Crystal & Space group & Theory & Remark & Result \\
\hline
In2S2SnTe3 & P1 & HSE06 hybrid DFT & doubtful: it includes the strain energy of another functional's geometry & heat of formation -0.32 eV/atom \\
LaYCu2Al6 intermetallic & Amm2 & DFT (PBEsol) & - & heat of formation -0.46 eV/atom \\
As2BrISe2 & Pm & r²SCAN+D4 & doubtful: it includes the strain energy of another functional's geometry & mixing enthalpy with respect to P21/m AsSeBr and P21/m AsSeI 1.081 meV/atom \\
Ge4PbS2SnTe4 & Cm & r2SCAN meta-GGA & - & wavenumber of the lowest-lying optical phonon at the Brillouin zone centre (negative if imaginary) 39.65 cm⁻¹ \\